DFT results

LAK on r2SCAN geometries run on a-InGaZnO4, O atom (bonded to 1 In, 1 Ga and 2 Zn at 1.90 to 2.23 Å), defect-free, melt-quenched sample 3 (remark: such values missed their lab check; a learned potential made the glass; the sign means little, as η is near 1) finished: NQCC C_Q for ¹⁷O = 1.87 MHz